LaAlO3 [#74] (+1.12% [100]/[010] shear strain) was studied in SevenNet-0 (machine-learned potential), where its strain energy equals 0.248 meV atom⁻¹ and its shear stress equals 0.739 GPa. Within DFT-PBE, Ni2CuSb [Fm-3m] is found to have a DOS within ~0.2 eV of E_F of 0.538 states/eV per atom, a ⟨v_F⟩ of 5.893 10⁵ m/s, an isotropic shear modulus μ (Hill approximation) of 26.11 GPa, a Young's modulus E in the Hill approximation of 73.99 GPa, a single-crystal elastic constant C11 of 151.8 GPa and a single-crystal elastic constant C12 of 147.2 GPa. MgCdSn2O6 [#146] was studied in DFT-PBE, where its incompressibility equals 132 GPa. Within LAK, Sn2InN [P63/mmc] (on the lattice of Ti2InN) is found to have a DOS within ~0.2 eV of E_F of 0.254 states/eV per atom. Within HSE06@PBE, GaAlB2N4 [#8] ((001) plane strained biaxially by +2.4%, remaining dimensions unchanged) is found to have a calculated electronic band gap of 5.23 eV. Within RPBE, Li3SbO4 [#31] is found to have an electron effective mass m* of 0.59 mₑ. Within DFT (LDA), beta-BiI (under uniaxial strain of +1.5% in the [100] direction, other dimensions fixed) is found to have an orientationally averaged effective hole mass (harmonic average) of 0.749 mₑ. Within GLLB-SC, a 2D sheet of In2Ga2SSe3 (in-plane strain: -0.75%, biaxial) is found to have an electron effective mass m* of 0.27 mₑ. Within optB88-vdW, PtCu2Al [R3m] is found to have an atomic volume of 13.5 Å^3/atom. Within PBE0@PBE, CaSe2 [#139] is found to have a calculated electronic band gap of 1.77 eV. Within DFT-PBEsol, RuCo2NiSi8 [#12] ((010) plane strained biaxially by +1%, remaining dimensions unchanged) (remark: doubtful: the average over energy may be far from the value at the Fermi level itself, and can even change the other way) is found to have a DOS within ~0.4 eV of E_F of 0.386 states/eV per atom. Within HSE06@PBE, PbSb2O6-type CaSb2O6 (under uniaxial strain of +2.25% in the [1-100] direction, other dimensions fixed) is found to have a calculated minimum direct band gap of 4.631 eV. Within DFT-PBE, TaVO5 [Pm] is found to have a calculated minimum direct band gap of 1.420 eV. TaAsBr [#160] (external pressure of 1 GPa) was studied in PBE+D3(BJ), where its atomic volume equals 20.2 Å^3/atom. Li6AsPO8 [#195] was studied in SevenNet-l3i5 (machine-learned potential), where its lowest ω_opt(Γ) (< 0 if imaginary) equals 85.57 cm⁻¹. GaSc6AlN8 [#25] was studied in MACE-MPA-0 (machine-learned potential), where its lowest ω_opt(Γ) (< 0 if imaginary) equals -88.18 cm⁻¹. zincblende GaN was studied in DFT (LDA), where its calculated electronic band gap equals 2.04 eV. Measurements on it find a band gap of 3.3 eV (zincblende, low temperature). Within AM05, Co2NiCu [R3m] (+2.4% biaxial strain in the (10-10) plane) is found to have a calculated electronic band gap of 0.00 eV. Within PET-OMat-S (machine-learned potential), MnFePtNi9 [#156] (remark: without LO-TO splitting) is found to have an ω_max(Γ) of 280 cm⁻¹. Within revPBE, CaPbHfTiO6 [#112] is found to have a calculated electronic band gap of 2.58 eV. Within rigid-ion Morse (force field), MgZn3O4 [Amm2] (-3.6% biaxial strain in the (010) plane, other dimensions held) is found to have a strain energy of 35.75 meV atom⁻¹ and an average of the two in-plane principal stresses (tension taken as positive) of -14.19 GPa. InBNP [Cm] was studied in PBE+D3(BJ), where its calculated electronic band gap equals 0.00 eV. Within DFT-r2SCAN, vacancy-ordered double perovskite Rb2SnBr6 is found to have an a of 10.75 Å, a crystal density of 4.110 g/cm^3, a mean nearest-neighbor separation of 2.884 Å, a minimum distance from Rb to its nearest neighbors of 3.802 Å and a longest Rb–X distance (X = first-shell neighbor) of 3.802 Å. Experiment gives it a = 10.6 Å (J1_1 (K2PtCl6 type), diffraction). Within DFT-PBEsol, ZnGaAlO4 [Imma] is found to have an atomic volume of 9.9 Å^3/atom.